* IrO(cod)* → Ir(cod)* + O* on the Ir(100) surface, cod: 1,5-cyclooctadiene: rev-vdW-DF2 d(Ir–O) at the transition state for the bond being cleaved 2.63 Å, magnitude of the TS imaginary frequency with the slab atoms held fixed 172 cm⁻¹, transition-state net Bader charge of the adsorbate -0.38 e, ZPE correction to Ea,fwd -0.04 eV